a-HfO2 with an OH site density of 6.7 sites/nm², reaction O-H* + Hf(MeCp)2Me(OMe) → O-Hf(MeCp)2Me* + MeOH (Hf(MeCp)2Me(OMe) = methoxo(methyl)bis(methylcyclopentadienyl)hafnium) at a full inhibitor layer of aniline (bound by aniline + OH* → C6H6N* + H2O; 4.2 per nm²), less one molecule per cell,, surface cell area 1.19 nm², p = 10 Pa by transition-state theory on HSE06-D3(BJ)//r2SCAN+rVV10 (remark: not checked against measurements; a surface atom is drawn up, over an unknown barrier; an unconfirmed saddle; one patch of a glass that a learned potential made; with estimated vibrations) → Arrhenius activation energy of the reaction from the adsorbed state (250 °C) 2.29 eV, log10 of the rate constant of the reaction from the adsorbed state in s⁻¹ (250 °C) -11.3, log10 of the reverse rate constant in s⁻¹ (250 °C) 5.7, log10 of the reaction probability per collision (250 °C) -21.5
diamond cubic silicon (space group Fd-3m, #227), tungsten interstitial defect, spin state with total moment 1 μB for defect charge +1 and 0 μB for defect charge 0 by hybrid DFT (HSE06) → mass-weighted displacement ΔQ between the charge states (+1/0) 1.10 amu^½ Å, largest displacement of an atom between the charge states (+1/0) 0.07 Å
amorphous InGaZnO4 quenched at 270 K/ps, O atom (bonded to 1 Ga and 2 Zn; 3.92 Å from the defect) at interstitial H (charge -1; as H on metal; nearest metals Ga at 1.6 Å, Ga at 2.0 Å, In at 2.6 Å, Zn at 3.5 Å and Zn at 3.5 Å) by DFT (r2SCAN) (remark: not checked against measurements; a learned potential made the glass; usually not the lowest form at this charge; without the cell's charged background, about 0.2 eV higher per unit of positive charge; with the core hole its sign may differ) → initial-state O 1s binding-energy shift (relative to its element's mean in the defect-free film) -0.23 eV, initial-state O 1s binding-energy shift (relative to the same atom without the defect) -0.15 eV
adsorbate-free Rh (111) facet, Hf atom (bonded to 4 Cl, and to 3 Rh of the surface) of intact adsorbed HfCl4, coverage 1.01 × 10¹⁴ cm⁻² by RPBE ΔSCF on r2SCAN+rVV10 geometries (remark: its lab check passed, but had no case like this; its calibration, in a metal, may not carry over; less sure for a transition metal in a compound) → core-level Hf 4f7/2 binding energy (from the Fermi level, calibrated to one measured line) 15.48 eV
SiH2I2* dissociation to SiH2I* + I* over the hexagonal MoSi2(10-11) surface with Si termination by harmonic transition-state theory on RPBE//rev-vdW-DF2 (remark: the surface itself rearranges; the reactant is unbound in this method, so this means little) → log10 of the forward rate constant in s⁻¹ (200 °C) 5.9, log10 of the forward rate constant in s⁻¹ (300 °C) 7.0, log10 of the forward rate constant in s⁻¹ (400 °C) 7.8
gas-phase reaction Hf(CH3O)(MeCp)2(CH3) → Hf(cyclo[C(CH2)CHCHCHCH])(MeCp)(CH3) + CH3OH by rev-vdW-DF2//PBE0-D3(BJ) (remark: not checked against measurements) → reaction enthalpy at 298 K 225.1 kJ/mol
vacancy-compensated Sc-doped Hf0.5Zr0.5O2 (monoclinic, P21/c) with 6.25% Sc on cation sites and 1.56% vacancies on O sites, relaxed lattice parameters and positions (zero stress), one Hf15Zr15Sc2O63 SQS, no configurational averaging by r2SCAN+rVV10 (remark: not checked against measurements) → shortest edge of the pseudocubic cell 5.119 Å, middle edge of the pseudocubic cell 5.193 Å, longest edge of the pseudocubic cell 5.283 Å
decomposition of surface-bound CH2OH to surface-bound CH2 and OH on aluminum-terminated RuAl(100) by harmonic transition-state theory on RPBE//rev-vdW-DF2 → log10 of the forward rate constant in s⁻¹ (200 °C) 8.7, log10 of the forward rate constant in s⁻¹ (300 °C) 9.6, log10 of the forward rate constant in s⁻¹ (400 °C) 10.2, log10 of the backward rate constant in s⁻¹ (300 °C, per site at unit coverages) 1.3
gas-phase DEA reaction TaCl4I + e⁻ → TaCl3I + Cl⁻ by PBE0-D3(BJ)//ωB97X-D3(BJ) (remark: not checked against measurements) → thermochemical threshold energy at 0 K 0.07 eV
surface decomposition of Al(CH3)3Br* to Al(CH3)3* + Br* on the Al termination of Al3Ti(110) by optB88-vdW//rev-vdW-DF2 (remark: the same calculation in rev-vdW-DF2 missed its lab check; only an estimate, as no saddle converged) → activation barrier from the adsorbed reactant 0.22 eV
Ir_2 on the (101) face of α-cristobalite SiO2, single silanol number 4.9 OH/nm², unreacted adsorbed state by r2SCAN+rVV10 (remark: this method missed its lab check; rests on an intact structure that is metastable against reacting with the surface; the flat form isn't level) → energy of the heaped or upright form less the flat-lying form -0.26 eV
gas-phase dissociative electron attachment e⁻ + tBuOH → OtBu⁻ + H, parent molecule: tert-butanol by B2GP-PLYP-D3(BJ)//ωB97X-D3(BJ) (remark: not checked against measurements) → thermochemical threshold energy at 0 K 2.59 eV
•Si≡Si3 defect near the HfO2/Si(001) interface, 0.7 Å into the Si from interface 2, the lower (001) face of Si against HfO2, total charge 0, reaction: Si• + H2 → Si-H + H by hybrid DFT (HSE06) (remark: one path at one site in one model; the bonds that change differ from those named; the released atom ends up bonded, not free; this method missed its lab check) → energy of the initial state relative to the neutral dangling bond alone and H2 in the gas 0.07 eV, energy of the transition state relative to the neutral dangling bond alone and H2 in the gas 0.91 eV, energy of the final state relative to the neutral dangling bond alone and H2 in the gas 0.04 eV, reaction energy from separated reactants to separated products 1.11 eV
one H atom captured in an O vacancy in a-InGaZnO_x (In:Ga:Zn = 1:1:2), site-averaged by DD-PBE0 (remark: a learned potential made the glass; not checked against measurements) → lowest single-hop barrier (charge +1, from H on metal to a hydroxyl) 1.28 eV, lowest single-hop barrier (charge +1, H moves among the metals) 1.80 eV
amorphous Si3N4 with 4.3 NH2 and 4.3 NH per nm², reaction N-H* + HfCp(NMe2)3 → N-Hf(C5H5)(NMe2)2* + HNMe2 (HfCp(NMe2)3 = (cyclopentadienyl)tris(dimethylamido)hafnium) at a full inhibitor layer of 1,2,4-triazole (bound by triazole + NH2* → C2H2N3* + NH3; 3.4 per nm²), less one molecule per cell,, 1.16 nm² cell by optB88-vdW//r2SCAN+rVV10 (remark: not checked against measurements; its edge-sharing tetrahedra may be unusually reactive; one patch of a glass that a learned potential made; the slab has a lower form) → reaction energy (from the separated reactants to the adsorbed products) 0.01 eV, reaction energy (from the separated reactants to the separated products) -0.07 eV
reaction HCOOH* → HCO* + OH* on Ru(10-15) precovered with 0.6 cymene per nm², 1.69 nm² cell, cymene: p-cymene by r2SCAN+rVV10//rev-vdW-DF2 (remark: not checked against measurements; an adsorbed state may be short-lived; the search may have missed a lower arrangement of the layer) → reaction energy (each species adsorbed separately) -1.05 eV